Simulation summary

Within optB88-vdW//rev-vdW-DF2, the reaction Ir(EtCp)(chd)* + H* → Ir(chd)* + EtCpH* on Ir(111) (EtCpH: 1-ethylcyclopentadiene, chd: 1,3-cyclohexadiene) (remark: the same calculation in rev-vdW-DF2 missed its lab check; the path may rise further; only an estimate, as no saddle converged) is found to have an activation barrier from reactants adsorbed at infinite separation of 1.38 eV.
Within optB88-vdW//rev-vdW-DF2, acac* + H₂O* → Hacac* + OH* on Mo(321) (Hacac: acetylacetone (enol), acac: acetylacetonate) (remark: the same calculation in rev-vdW-DF2 missed its lab check) is found to have an activation barrier from reactants adsorbed at infinite separation of 0.39 eV.
the reaction of adsorbed Al(C₂H₅)₃ with adsorbed TiBr₄ to give adsorbed Al(C₂H₅)₃Br and adsorbed TiBr₃ on Al-terminated γ-TiAl(110) was studied in rev-vdW-DF2 (remark: this method missed its lab check; the saddle is only one stage's, and another may be higher; DFT didn't follow the whole path), where its activation barrier from reactants adsorbed at infinite separation equals 0.64 eV.
the reaction Ru(dmpd)2* + H* → Ru(dmpd)* + Hdmpd* on Ru(0001) (Hdmpd: 2,4-dimethyl-1,3-pentadiene, dmpd: 2,4-dimethylpentadienyl) was studied in optB88-vdW//rev-vdW-DF2 (remark: the same calculation in rev-vdW-DF2 missed its lab check; the saddle is only one stage's, and another may be higher; DFT didn't follow the whole path), where its activation barrier from reactants adsorbed at infinite separation equals 0.99 eV.
the surface reaction MoOCl₄* + Si* → MoOCl₃* + SiCl* on the Si-terminated Mo₃Si(110) surface was studied in optB88-vdW//rev-vdW-DF2 (remark: the same calculation in rev-vdW-DF2 missed its lab check), where its activation barrier from reactants adsorbed at infinite separation equals 0.67 eV.
the reaction Rh(C2H4)2(Cp)* + H* → Rh(C2H4)2* + CpH* on Rh(111) precovered with 5.1 H per nm² (slab cell with a surface area of 1.57 nm²) was studied in RPBE//rev-vdW-DF2 (remark: the barrier may be too low, as DFT didn't follow the whole path; DFT didn't follow the whole path), where its activation barrier from reactants adsorbed at infinite separation equals 0.87 eV.
cyclo[CH(O)CH₂CH₂CHCHCH₂CH₂CH]* + O* → cyclo[C(O)CH₂CH₂CHCHCH₂CH₂CH]* + OH* on Cu(111) was studied in rev-vdW-DF2 (remark: this method missed its lab check), where its activation barrier from reactants adsorbed at infinite separation equals 0.89 eV.
the reaction Mo(N(CH3)2)(NH)* + H* → Mo(NH)* + HN(CH3)2* on Mo/N-terminated β-Mo2N(001) was studied in rev-vdW-DF2 (remark: this method missed its lab check; the saddle is only one stage's, and another may be higher; a much lower path may exist; DFT didn't follow the whole path), where its activation barrier from reactants adsorbed at infinite separation equals 2.06 eV.
Within RPBE//rev-vdW-DF2, the reaction Al(CH3)3* + CuCl* → Al(CH3)3Cl* + Cu* on Al-terminated θ-CuAl2(001) is found to have an activation barrier from reactants adsorbed at infinite separation of 0.40 eV.
Within RPBE//rev-vdW-DF2, CH₂C(O)CHC(CH₂)O* + O* -> CH₂C(O)CHC(CH)O* + OH* on Co (0001) is found to have an activation barrier from reactants adsorbed at infinite separation of 1.54 eV.
the AlH(CH₃)₂Cl + RuCl₃ → Ru(CH₃)Cl₃ + AlH(CH₃)Cl reaction with all species adsorbed on Al-terminated RuAl(100) was studied in rev-vdW-DF2 (remark: this method missed its lab check; a bond is so stretched that an adsorbate may be little more than its pieces; the barrier may be too low, as DFT didn't follow the whole path; a lower minimum lies just before the saddle), where its activation barrier from reactants adsorbed at infinite separation equals 0.41 eV.
Within r2SCAN+rVV10//rev-vdW-DF2, the reaction Ru(EtCp)* + H* → Ru* + EtCpH* on Ru/Si-terminated CsCl-type RuSi(110) (EtCpH: 1-ethylcyclopentadiene) (remark: the same calculation in rev-vdW-DF2 missed its lab check; the saddle has no imaginary mode on a rigid slab; close to its periodic image, so may depend on the cell's size; the saddle is only one stage's, and another may be higher; the barrier may be too low, as DFT didn't follow the whole path; DFT didn't follow the whole path) is found to have an activation barrier from reactants adsorbed at infinite separation of 2.73 eV.
HI(ads) + O(ads) → OH(ads) + I(ads) on Al/Ir-terminated IrAl(110) was studied in optB88-vdW//rev-vdW-DF2 (remark: the same calculation in rev-vdW-DF2 missed its lab check; the top lies below the separated reactants or products), where its activation barrier from reactants adsorbed at infinite separation equals -0.05 eV.
the reaction Ta(CH3)(NH2)Cl2* + H* → Ta(NH2)Cl2* + CH4* on N-terminated ε-TaN(10-11) was studied in rev-vdW-DF2 (remark: this method missed its lab check; a lower path, on which other bonds change too, may exist; a much lower path may exist), where its activation barrier from reactants adsorbed at infinite separation equals 1.78 eV.
the reaction Ni(acac)2* + H* → Ni(acac)* + Hacac* on Al/Ni-terminated NiAl(110) (Hacac: acetylacetone (enol), acac: acetylacetonate) was studied in r2SCAN+rVV10//rev-vdW-DF2 (remark: the same calculation in rev-vdW-DF2 missed its lab check; only an estimate, as no saddle converged), where its activation barrier from reactants adsorbed at infinite separation equals 1.47 eV.
Within optB88-vdW//rev-vdW-DF2, chlorine transfer from adsorbed bis(cyclopentadienyl)scandium chloride to adsorbed AlCl₂ giving surface-bound ScCp2 and AlCl₃ on Al₃Sc(111) terminated by aluminum and scandium (remark: the same calculation in rev-vdW-DF2 missed its lab check) is found to have an activation barrier from reactants adsorbed at infinite separation of 0.44 eV.